orthorhombic MnCo3Pd (Imm2) / HSE06 / DOS near E_F (about ±0.2 eV): 0.285 states/eV per atom / spin polarization around the Fermi energy: -30.05 % / largest local spin magnetic moment μ_spin: 3.737 μ_B
tetragonal TiNi6Ga (P4/mmm), [100]–[001] shear strain: +5.4% / rVV10 / DOS near E_F (about ±0.2 eV): 0.768 states/eV per atom
rhombohedral ZnPb4S4Se (R3m) / PET-OMAD-S (machine-learned potential) / second-order elastic constant C11: 26.65 GPa / second-order elastic constant C12: 89.49 GPa / second-order elastic constant C13: 43.10 GPa / second-order elastic constant C33: 86.17 GPa / second-order elastic constant C44: 4.30 GPa
tetragonal TiNb9 (P4/mmm) / GFN1-xTB (tight binding) / atomic volume: 18.6 Å³/atom
orthorhombic Co5Pb (Cmmm), FM / r2SCAN (remark: doubtful: it relaxed to a cell whose proportions differ from the given one's by over 8%) / DOS near E_F (about ±0.4 eV): 0.877 states/eV per atom / spin polarization around the Fermi energy: -66.95 % / largest local spin magnetic moment μ_spin: 1.979 μ_B
KTcCl6 (R-3m) / PBEsol / bulk modulus B: 16 GPa
MoAu5 (Cmmm) / SevenNet-l3i5 (machine-learned potential) (remark: not the ground state) / formation energy from the elements: 0.21 eV atom⁻¹
orthorhombic LaNiSn2 (Cmcm), (001) plane strained biaxially by +1.6%, remaining dimensions unchanged / PBEsol / DOS near E_F (about ±0.2 eV): 0.485 states/eV per atom / E(ε) − E(0): 6.590 meV per atom / ⟨σ_∥⟩ (tension positive): 2.828 GPa
antifluorite Mg2Si, under uniaxial strain of +1.6% in the [111] direction / optB88-vdW / calculated band gap E_g: 0.27 eV; vs experimental value: unstrained Mg2Si (antifluorite, Fm-3m): band gap 0.77 eV (0 K, indirect)
hexagonal H4MnNBr3 (P63) / r2SCAN (remark: not the ground state) / density: 3.204 g/cm³ / mean distance to the closest neighbouring atom: 1.671 Å / length of lattice vector a: 7.535 Å / lattice parameter c: 6.592 Å / average Mn-site bond length (6 nearest neighbors): 2.691 Å
trigonal LaLuO3 (P3m1) / LDA / electron effective mass: 1.09 m_e
monoclinic S (P21/c), +2% (010) biaxial strain / HSE06+D3(BJ) / calculated band gap E_g: 3.33 eV; vs experimental value: unstrained S (Fddd): band gap 2.5 eV
monoclinic BaSbSe2F (P21/c) / evGW0@r2SCAN / calculated minimum direct band gap: 2.579 eV
C16H4Cl4P4 (P-1) / HSE06+D3(BJ) / calculated minimum direct band gap: 1.875 eV / harmonic mean of the directional hole effective masses: 2.058 m_e
Pt5Ag3 (Amm2), +1% biaxial strain in the (001) plane / r2SCAN / atomic volume: 16.0 Å³/atom
tetragonal Mg5Zr3 (I4/mmm), (001) plane strained biaxially by -4.5%, remaining dimensions unchanged / LDA / DOS near E_F (about ±0.2 eV): 0.876 states/eV per atom